Computed values

Compound; Case; Theory; Remark; Result
gas-phase reaction Ti(N(CH3)2)2Cl2 → Ti(CH3NCH2)(N(CH3)2)Cl2 + H; -; optB88-vdW//PBE0-D3(BJ); not checked against measurements; ΔH_rxn at 298 K 339.2 kJ mol⁻¹
gas-phase reaction SiCl3OCH3 → SiCl3O + CH3; -; ωB97M-V//PBE0-D3(BJ); not checked against measurements; ΔH_rxn at 298 K 413.0 kJ mol⁻¹
the gas-phase reaction Zn(iPr-amd)(C2H5) → ZnH(iPr-amd) + C2H4; iPr-amd: N,N'-diisopropylacetamidinate; r²SCAN+rVV10//PBE0-D3(BJ); not checked against measurements; ΔH_rxn at 298 K 105.6 kJ mol⁻¹
the gas-phase reaction Cu(NMe2) → CuH + MeN=CH2; -; CCSD(T)//PBE0-D3(BJ); not checked against measurements; heat of reaction at 298 K (ΔH, negative if exothermic) 69.4 kJ mol⁻¹